- MgSc₂Ni (space group P4/mmm): DFT (PBEsol) density of states within about 0.4 eV of the Fermi level 0.828 states/eV per atom